ωB97X-D3(BJ) predicts that the transition state of the gas-phase ligand exchange HfCl4 + GeH4 → HfHCl3 + GeH3Cl (singlet path) has a bond-forming Ge···Cl distance of 2.35 Å and a Ge–Cl Mayer bond order (forming bond) of 0.64.
PBEsol ΔSCF on r2SCAN+rVV10 geometries gives an I atom (in H2ISi; bonded to Si, and to Al of the surface) of reacted SiH2I2 (split into H2ISi (on Al and N) and I (on Al)) on clean (101̄0) surface of AlN (at a coverage of 1.08/nm²) (remark: its lab check passed, but had no case like this; other products may be lower) a BE(I 3d5/2) relative to E_vac of the surface prior to adsorption (single-line experimental calibration) of 625.31 eV.
DFT-r2SCAN gives the C54 TiSi₂(001)/TiN(111) (N-terminated) coincidence interface with S at a substitutional Ti site (solute on the Ti sublattice 1.9 Å from the interface plane, one solute atom per 1.38 nm² of interface, 7:19 surface-cell coincidence, in-plane rotation of 4.2°, in-plane strains of -3.1% and -3.6% in TiN, a the shortest and c the longest lattice vector) (remark: not checked against measurements; an idealized interface, with no sites tried inside the TiN; may depend strongly on the coverage; the solute relaxes over 1 Å off that site) a segregation energy E_seg (zero: solute substituting in bulk TiSi₂, negative: bound) of -1.76 eV.
HSE06 on r2SCAN geometries predicts that an In atom (bonded to 5 O; 3.02 Å from the defect) at interstitial H (charge -1; as H on metal; nearest metals Zn at 1.7 Å, In at 2.1 Å, In at 2.2 Å, In at 3.0 Å and In at 3.0 Å) in a-InZnO (In:Zn = 2:1) (remark: such values missed their lab check, which had only other elements; a learned potential made the glass; usually not the lowest form at this charge) has a quadrupole coupling constant C_Q of ¹¹⁵In of 114 MHz.
DD-PBE0 gives self-trapped holes (a peroxide at charge +2) in amorphous In-Ga-Zn oxide (In:Ga:Zn = 2:3:1) (EF = E_CBM, with the perfect film as reference) (remark: a learned potential made the glass; not checked against measurements, and a related check on crystals missed) a σ of E_f over sites at EF = VBM, q = +2 of 0.50 eV.
r2SCAN+rVV10//rev-vdW-DF2 gives the splitting of surface-bound Si₂H₆ into 2 surface-bound SiH₃ fragments on molybdenum(110) with a pre-existing bromine coverage of 3.6 atoms per nm² (slab cell with a surface area of 1.12 nm²) (remark: the same calculation in rev-vdW-DF2 missed its lab check on clean surfaces' barriers; the barrier may be far too high, as the path may not begin at the reactant's lowest pose; only an estimate, as no saddle converged) a TS energy vs. gas-phase reactant of -3.87 eV.
DD-PBE0 on HSE06 geometries gives the (Nb_Hf–Oᵢ) defect complex in monoclinic hafnium dioxide (charge 0, spin 1/2, about C1 symmetry, nucleus: Hf with 8 O at 2.06 to 2.34 Å, 2.11 Å from the atom with the most spin) (remark: this charge is never the stable one) a Voronoi atomic spin population ρ of -0.015 electrons.
DFT-PBEsol gives an ordered substitutional alloy with Te occupying 1/16 of the Si sites in elemental silicon in Fd3̄m (neutral Si₁₅Te supercell, space group R3m, (111)[112̄] shear, all other stress components relaxed) (remark: the cell distorts with no load, and only one orientation of that was followed; a metastable form, as the cell has a lower one with no load) a true stress in shear at 1.4% strain of 0.44 GPa, a true stress in shear at 3.5% strain of 1.03 GPa, a true stress in shear at 7% strain of 1.92 GPa, a true stress in shear at 8.8% strain of 2.26 GPa, a true stress in shear at 9.6% strain of 2.38 GPa and a true stress in shear at 10.5% strain of 2.45 GPa.
HSE06 on r2SCAN geometries predicts that an In atom (bonded to 6 O; 3.12 Å from the defect) at an O vacancy with one H 4.2 Å away (charge -1; as H on metal; the missing O was bonded to 2 In and 2 Zn; the metals nearest to the vacant site are In at 1.6 Å, Zn at 2.0 Å, Zn at 2.5 Å, In at 3.1 Å and Zn at 3.3 Å) in a-InZnO (In:Zn = 1:2) (remark: such values missed their lab check, which had only other elements; a learned potential made the glass; it may ionize in a larger cell; metals trap two of the electrons, and in HSE06 such forms are almost never as stable as charge +1) has a quadrupole coupling constant C_Q of ¹¹⁵In of 176 MHz.
DFT-r2SCAN gives the (Mg_C–V_C) defect complex in cubic diamond (carbon) (M_tot = 1 μ_B at q = +1, M_tot = 0 μ_B at q = 0) (remark: the spin is unsure; may be a broken-symmetry spin state; this method missed its lab check) an ε(+1/0) − Ev of 0.06 eV and an Ec − ε(+1/0) of 4.29 eV.
r2SCAN+rVV10 predicts that the band of the antisymmetric deformation of CH3 bonded to C (mixed with the scissor of CH2 bonded to C and N; 5 modes per cell) at the reacting site after the step O-H* + SiMe3(NEt2) → O-SiMe2(NEt2)* + CH4 on amorphous SiO₂ surface with 4.1 OH groups per nm² (1.5 nm² per periodic cell) (remark: such values missed their lab check in r2SCAN+rVV10; one small patch, and a learned potential made the glass; the product may have lower forms) has a harmonic band position averaged over modes with intensities as weights of 1488 cm⁻¹ and a harmonic frequency ω of the deuterated analog (D for H) of 1080 cm⁻¹.
DFT-HSE06 gives the (Ge_La–Oᵢ) defect complex in hexagonal lanthanum(III) oxide in P3̄m1 (energetically preferred configuration in each charge state) (remark: not checked against measurements) a lowest principal value of the force dipole tensor at defect charge q = -1, Fermi level at the top of the valence band (positive when it dilates the crystal) of 1.4 eV, an elastic dipole tensor, middle principal component, q = -1, EF at VBM, positive if the defect expands the lattice of 2.0 eV and a largest principal value of the elastic dipole tensor in charge state -1 with the Fermi level at the VBM (positive for lattice expansion) of 9.3 eV.
DFT-r2SCAN predicts that C on Ge's site next to P on Ge's site in diamond-cubic Ge in Fd-3m (net spin 0 μB at charge +1 and 1 μB at charge 0) (remark: the pair isn't bound at some charges; this method missed its lab check) has an ε(+1/0) − Ev of 0.19 eV and an Ec − ε(+1/0) of 0.26 eV.
r2SCAN on HSE06 geometries gives interstitial Ta in alpha-Al2O3 in R-3c (charge 0, spin 1/2, about C1 symmetry, nucleus: Al with 5 O at 1.84 to 2.09 Å, 2.58 Å from the atom with the most spin) (remark: the isotropic part lacks core polarization) an isotropic component of the aluminum-27 hyperfine interaction of -103 MHz and an axial part b of the aluminum-27 hyperfine interaction (A∥ = A_iso + 2b) of -1.99 MHz.
r2SCAN+rVV10 predicts that a Si DB backed by three O atoms near the Si₀.₅Ge₀.₅(001)/SiO₂ interface, Si₀.₅Ge₀.₅ strained to Si (3.6 Å into the amorphous SiO2 from interface 2, total charge 0, reaction: Si-Cl + H2O → Si-OH + HCl) (remark: one path at one site in one model; not checked against measurements) has a reverse energy barrier of 1.31 eV.
DFT-r2SCAN gives the Znᵢ defect in rutile germanium oxide (in the most stable geometry along its diffusion pathway) (remark: not checked against measurements) a lowest principal value of the force dipole tensor at defect charge q = +2, Fermi level at the top of the valence band (positive when it dilates the crystal) of 10.4 eV, an elastic dipole tensor, middle principal component, q = +2, EF at VBM, positive if the defect expands the lattice of 24.0 eV and a largest principal value of the elastic dipole tensor in charge state +2 with the Fermi level at the VBM (positive for lattice expansion) of 32.6 eV.
rev-vdW-DF2 gives the reaction SiHCl3* → SiCl3* + H* on Si-terminated TaSi2(10-12) precovered with 7.9 CH3 per nm² (1.53 nm² cell) (remark: this method missed its lab check on clean surfaces' barriers; the surface itself rearranges; the layer has a lower arrangement that the search missed; the barrier may be too low, as DFT didn't follow the whole path) a transition-state energy relative to the adsorbed reactant of 1.07 eV.
rev-vdW-DF2 predicts that the band of the symmetric Ru-F stretch of F bonded to three Ru (one mode per cell) at the reacting site after the step WF6 → WF5* + F* on bare Ru(0001) (1.0 nm² cell) (remark: such values missed their lab check in r2SCAN+rVV10; the product may have lower forms) has an ω_harm of 376 cm⁻¹.
HSE06 on r2SCAN geometries predicts that a Ga atom (bonded to 5 O; 2.43 Å from the defect) at interstitial H (charge -1; as a hydroxyl; nearest metals Ga at 2.4 Å, In at 2.6 Å, Ga at 2.6 Å, Ga at 2.9 Å and In at 3.2 Å) in a-InGaO (In:Ga = 1:5) (remark: such values missed their lab check; a learned potential made the glass; metals trap two of the electrons, and in HSE06 such forms are almost never as stable as charge +1; includes a lasting rearrangement of the glass) has a ⁷¹Ga quadrupolar coupling constant C_Q of 12.3 MHz.
HISS gives the Ni_Y defect in cubic yttrium(III) oxide (Y site type: 6 × O at mean 2.28 Å, spin polarization 2 μB at q = -1 and 1 μB at q = -2, metastable minimum used for q = -2) (remark: a lower electronic state was found; one vibration describes it poorly; such values missed their lab check) a Huang–Rhys factor in charge state -1, starting from the geometry of charge state -2 of 81, a ħΩ (charge -1, -1/-2 configuration coordinate) of 22 meV, a Huang–Rhys factor in charge state -2, starting from the geometry of charge state -1 of 86 and a ħΩ (charge -2, -1/-2 configuration coordinate) of 19 meV.
DFT-HSE06 gives Hf on Si's site next to Hf on Si's site in β-Si3N4 in P63/m (charge -1, spin 1/2, about C1 symmetry, nucleus: Si with 4 N at 1.66 to 1.74 Å, 3.06 Å from the atom with the most spin) a Voronoi atomic spin population ρ of 0.010 electrons, a l = 0 projected spin population in the atom's PAW sphere of 0.005 electrons, an integrated p spin density inside the atomic PAW sphere of 0.006 electrons and a d-orbital spin population in the atom's PAW sphere of 0.001 electrons.
TASK on r2SCAN+rVV10 geometries gives a shorted capacitor of wurtzite Al0.67Sc0.33N (0001) between Mo(110) electrodes (8 cation planes thick, ordered alloy with zigzag chains of the rarer cation, bcc Mo strained to fit the film, abrupt single-domain model, with Hf in place of all the outermost cations at its top interface, polarized away from the top interface) (remark: not checked against measurements) a shift in the top-electrode electron injection barrier, referenced to the stoichiometric interface of -0.16 eV.
ωB97M-V//ωB97X-D3(BJ) predicts that the gas-phase dissociative electron attachment e⁻ + La(OH)(OEt)2 → La(OH)(OEt) + OEt⁻ (remark: not checked against measurements) has an Eth (thermochemical, 0 K) of 3.10 eV.
DFT-r2SCAN predicts that an O vacancy with added F near the interface of orthorhombic Hf0.5Zr0.5O2(100) on amorphous SiO2 (3.0 Å into the orthorhombic Hf0.5Zr0.5O2 from interface 1) (remark: one site in one model; not checked against measurements) has a binding energy with respect to atomic F (positive = exothermic binding), q = +1 → +1 of 7.11 eV and a binding energy (positive if bound) relative to a free F atom (Fermi level at the CBM of orthorhombic Hf0.5Zr0.5O2) of 5.71 eV.